DFT results

According to LC-ωPBE-D3(BJ)/SMD//B3LYP-D4, the aqueous cleavage of the Si-Cl bond of Si(OSiH3)3-Cl (a cluster model of SiO2 with leftover Cl) by HF (adduct-free direct pathway, 1 M etchant, 3 added explicit waters) (remark: this method missed its lab check; the change with temperature is unreliable) has a log10 of the Eyring rate per bond in s⁻¹ (80 °C, 1 mol/L of etchant) of 3.0. At the PBE0-D3(BJ)/SMD//B3LYP-D4 level, the aqueous cleavage of the Si-O bond of Si(CH(CH3)2)(OH)2-OSiH3 (a cluster model of a low-k film or a silane's monolayer) by F⁻ (3 further explicit waters, etchant at 1 mol/L, associative path) (remark: this method missed its lab check) shows a Gibbs energy barrier at 25 °C (largest rise from the reactants or any minimum reached first) of 76.1 kJ/mol and a log10 of the Eyring rate per bond in s⁻¹ (25 °C, 1 mol/L of etchant) of -0.5. At the rev-vdW-DF2 level, Al(C2H5)3Cl* → Al(C2H5)2Cl* + C2H5* on Al-terminated θ-CuAl2(001) (remark: this method puts whole depositions too far uphill) shows a reaction energy (each species adsorbed separately) of -0.54 eV. At the a collision-limit estimate on CCSD(T)//PBE0-D3(BJ) level, the gas-phase reaction Hf(NH2)3(NMe2) → Hf(NH2)2(NMe2) + NH2 (remark: not checked against measurements; a structure keeps a stray imaginary mode) shows a log10 of an upper bound on the high-pressure rate constant in s⁻¹ (200 °C) of -30.2, a log10 of an upper bound on the high-pressure rate constant in s⁻¹ (300 °C) of -21.8 and a log10 of an upper bound on the high-pressure rate constant in s⁻¹ (400 °C) of -15.9. At the B2GP-PLYP-D3(BJ)//ωB97X-D3(BJ) level, the gas-phase dissociative electron attachment e⁻ + Nb(NtBu)(NEt2) → Nb(NtBu) + NEt2⁻ (remark: not checked against measurements; a ground state's spin is unsure) shows a thermochemical threshold energy at 0 K of 2.79 eV. According to ωB97X-D3(BJ), gaseous SiH2(NCMe)⁺ (doublet, cation of: (acetonitrile)dihydridosilicon) has a zero-point energy of 1.720 eV. At the a collision-limit estimate on PBE0-D3(BJ) level, the gas-phase reaction GaF3(AsH3) → GaF3 + AsH3 (remark: not checked against measurements) shows a log10 of an upper bound on the high-pressure rate constant in s⁻¹ (200 °C) of 8.8, a log10 of an upper bound on the high-pressure rate constant in s⁻¹ (300 °C) of 10.2 and a log10 of an upper bound on the high-pressure rate constant in s⁻¹ (400 °C) of 11.1. According to r²SCAN-D4//ωB97X-D3(BJ), gaseous RuCl(CO) (name: carbonylchlororuthenium) (remark: not checked against measurements) has an anion vertical detachment energy of 2.76 eV. At the HSE06 level, Cd on Si's site in diamond cubic Si in Fd-3m (charge -1, spin 1/2, about Cs symmetry, nucleus: Cd with 4 Si at 2.48 to 2.61 Å, part of the defect, 2.61 Å from the atom with the most spin) (remark: sensitive to the k-mesh; the isotropic part lacks core polarization) shows a principal ¹¹¹Cd hyperfine value (smallest in size) of -4.87 MHz, a principal ¹¹¹Cd hyperfine value (middle in size) of 210 MHz and a principal ¹¹¹Cd hyperfine value (largest in size) of 213 MHz. At the r²SCAN+rVV10//rev-vdW-DF2 level, conversion of surface-bound cyclo[C(CH)CHCHCHCH] to cyclo[C(C)CHCHCHCH] by O adatoms, with OH* as co-product, on Rh(111) (remark: not checked against measurements; the slab's lower magnetic state isn't used) shows a reaction energy (each species adsorbed separately) of 0.15 eV. At the HSE06 on r²SCAN geometries level, a Zn atom (bonded to 4 O; 3.72 Å from the defect) at an O vacancy (charge +2; the missing O was bonded to 4 In; nearest metals In at 1.7 Å, In at 2.1 Å, In at 2.3 Å, In at 2.5 Å and Zn at 3.2 Å) in amorphous multicomponent oxide with In, Ga and Zn cations in a mole ratio of 5:1:6 (remark: such values missed their lab check; a learned potential made the glass; includes a lasting rearrangement of the glass) shows a quadrupole coupling C_Q of ⁶⁷Zn of 24.1 MHz. According to ωB97M-V with measured sublimation enthalpies, the reaction Ir(Me-amd)(CO)2(g) → Ir(s) + CH3NC(CH3)NCH2(g) + 2 CO(g) + 1/2 H2(g) (Me-amd: N,N'-dimethylacetamidinate) (remark: this method missed its lab check) has a reaction enthalpy at 298 K of 1.70 eV. At the r²SCAN+rVV10 level, Ruddlesden-Popper-type Ba2ZrO4 (I4/mmm, fully optimized at zero pressure, axes referred to the Ruddlesden-Popper aristotype, a ≤ b) (remark: not checked against measurements; functionals give different space groups) shows a mean bond angle at the anions that join octahedra of 180.0 degrees. At the B2GP-PLYP-D3(BJ)//ωB97X-D3(BJ) level, the gas-phase dissociative ionization e⁻ + MoCpCl(CO) → MoCp(CO) + Cl⁺ + 2 e⁻ (remark: not checked against measurements; a ground state's spin is unsure; spin-contaminated) shows a thermochemical threshold energy at 0 K of 17.31 eV. According to DLPNO-CCSD(T)/CBS//B3LYP-D4 plus ωB97M-V/SMD solvation, the reaction of the F⁻ anion with Si(OH)3–NHCH3 (model compound for SiCN) that cleaves the Si–N linkage in water (explicit solvation by 3 further H2O, 1 mol dm⁻³ etchant, by an associative mechanism) (remark: this method missed its lab check) has a Gibbs energy of the reactant complex relative to the separated reactants (25 °C) of 29.5 kJ/mol, a Gibbs energy of the first transition state relative to the separated reactants (Si-F forms, 25 °C) of 43.5 kJ/mol, a Gibbs energy of the first intermediate relative to the separated reactants (adduct, 25 °C) of 37.2 kJ/mol, a Gibbs energy of the second transition state relative to the separated reactants (H transfer, 25 °C) of 41.8 kJ/mol, a Gibbs energy of the second intermediate relative to the separated reactants (adduct, 25 °C) of 21.1 kJ/mol and a Gibbs energy of the third transition state relative to the separated reactants (H transfer, 25 °C) of 26.6 kJ/mol. According to ωB97M-V/SMD//B3LYP-D4, the second intermediate in the aqueous cleavage of the Si-O bond of SiF3-OSi(CH3)3 (a cluster model of a silylated oxide or low-k film) by HF2⁻ (3 further explicit waters, etchant at 1 mol/L, associative path; at this point: adduct) has a Si-O Wiberg bond order (bond to the leaving group) of 0.40, an intrinsic atomic orbital charge on the central Si of 2.00 e and an intrinsic atomic orbital charge on the leaving O of -0.82 e. According to r²SCAN+rVV10, the etch step (*O)3SiF + HF(g) + HF(g) → (*O)2SiF2 + *OH + HF(g) (HF breaking the Si-O back bond, with a second HF as the proton's relay) on amorphous SiO2 with a surface OH concentration of 4.1 × 10¹⁴ cm⁻² (initial bond lengths at one Si site: Si–F 1.56 Å, Si–O 1.61, 1.62, 1.63 Å, cell area 1.45 nm²) (remark: one patch of a glass that a learned potential made; one site of one small amorphous model; the surface is metastable, as it has a lower form) has a Si-F distance at the transition state (a bond that the reaction forms) of 1.87 Å, a F-H distance at the transition state (a bond that the reaction forms) of 1.17 Å, a O-H distance at the transition state (a bond that the reaction forms) of 1.22 Å, a F-H distance at the transition state (a bond that the reaction breaks, shorter of two) of 1.12 Å, a F-H distance at the transition state (a bond that the reaction breaks, longer of two) of 1.14 Å and a Si-O distance at the transition state (a bond that the reaction breaks) of 1.76 Å. At the ωB97X-D3(BJ) level, gas-phase silyl group transfer between SnCl4 and SiH4 producing Sn(SiH3)Cl3 and HCl shows a Sn-Cl distance (reacting bond in the first reactant) of 2.28 Å, a Sn-Cl Mayer bond order (reacting bond in the first reactant) of 1.04, a Hirshfeld charge on the Sn in the first reactant of 0.56 e, a H-Si distance (reacting bond in the second reactant) of 1.48 Å and a H-Si Mayer bond order (reacting bond in the second reactant) of 0.96. According to ωB97X-D3(BJ), gaseous CuCp(NMe3) (name: (cyclopentadienyl)(trimethylamine)copper) has a zero-point energy of 5.619 eV. At the r2SCAN level, the Σ29 (520)[001] symmetric tilt grain boundary in bcc Ta shows a radius of the largest interstitial hole, to the nearest nucleus of 2.30 Å. According to transition-state theory on HSE06-D3(BJ)//r²SCAN+rVV10, the reaction N-H* + AsH3 → N-AsH2* + H2 on amorphous Si2N2O surface model with NH2, OH and NH groups at respective areal densities of 1.7, 3.4 and 3.4 nm⁻² (A = 1.18 nm², P = 10 Pa) (remark: r2SCAN+rVV10 missed its lab check on sticking probabilities; its edge-sharing tetrahedra may be unusually reactive; one patch of a glass that a learned potential made; the slab has a lower form; with estimated vibrations) has a log10 of the net rate per site in s⁻¹, ignoring competing reactions (150 °C) of -22.3, a log10 of the net rate per site in s⁻¹, ignoring competing reactions (250 °C) of -17.8, a log10 of the net rate per site in s⁻¹, ignoring competing reactions (350 °C) of -14.8 and a log10 of the net rate per site in s⁻¹, ignoring competing reactions (450 °C) of -12.6. According to r²SCAN on r²SCAN+rVV10 geometries, a C atom (in C5H7O2; bonded to 3 H and C; C-C 1.49 Å) of reacted acetylacetone (enol) (split into C5H7O2 (on Al and N) and H (on N)) on bare AlN(10-10) surface (1.08 nm⁻² coverage) (remark: other products may be lower) has a Bader charge of C (ground state) of 0.04 e, a Bader charge of C (with the core hole, counting its charge) of -1.12 e and an adsorbate's gain of Bader electrons with the core hole (which overstates the charge transfer) of 0.14. At the transition-state theory on rev-vdW-DF2//r²SCAN+rVV10 level, the reaction MoCl5 → MoCl4* + Cl* at a full inhibitor layer of (dimethylamino)trimethylsilane (bound by SiMe3(NMe2) → SiC5H14N* + ½ H2; 2.0 per nm²) on bare Mo(110) (1.54 nm² cell, gas at 10 Pa) (remark: not checked against measurements; from a constrained structure, not a true saddle; the inhibitors move aside, over an unknown barrier; with estimated vibrations) shows a log10 of the reverse rate constant in s⁻¹ (400 °C) of 10.3 and a log10 of the reaction probability per collision (400 °C) of 0.0. At the rev-vdW-DF2 level, CH3 adsorbed on the Al/Co-terminated CoAl(110) surface (remark: this method missed its lab check on binding energies) shows a harmonic free energy of adsorption at 10 Pa (200 °C) of -1.08 eV, a harmonic free energy of adsorption at 10 Pa (300 °C) of -0.83 eV and a harmonic free energy of adsorption at 10 Pa (400 °C) of -0.59 eV.